{"formula": "one bismuth atom on free-standing monolayer 1H-WS2 with a vacancy of one tungsten and three of its sulfur neighbours (cut from the upper face)", "case": "at the transition state for passing through", "xc": "r2SCAN+rVV10", "z − z_mid, with z_mid the mid-plane of the sheet [Å]": -1.14, "Bader effective charge of Bi, positive for electron loss [e]": 0.67, "μ_Bi (Hirshfeld) [μ_B]": 0.13, "total magnetic moment [μ_B]": 1, "r_min(Bi–S) [Å]": 2.57, "r_min(Bi–W) [Å]": 2.79}
{"formula": "asymmetric 35° intergranular boundary (7 -9 2 13)/(-5 -1 6 17) in Ru (hcp)", "xc": "LAK + Landauer transport", "remark": "the same calculation in r2SCAN missed its lab check", "specific resistance (resistance × area) [fΩ m²]": 0.716, "mean probability of electron backscattering into the (7 -9 2 13) grain for incidence from that grain [%]": 55.1, "mean probability of electron backscattering into the (-5 -1 6 17) grain for incidence from that grain [%]": 56.1, "G/A (Landauer) [×10¹⁵ S/m²]": 0.7768}